r²SCAN with HSE06 band edges predicts that the Bi_Ca defect in calcium fluoride in Fm-3m, no. 225 (remark: a further charge may be stable) has a lowest stable charge of -3 e.
DFT-HSE06 gives the Ce_Si defect in zircon-type ZrSiO4 (remark: a charge may not be stable; not checked against measurements) a lowest stable charge of -3 e.